Calculated properties

## Hf2SnSe6 (P-31m)
rev-vdW-DF2 results
elastic constant C44: 10.00 GPa
Poisson's ratio (Hill average): 0.262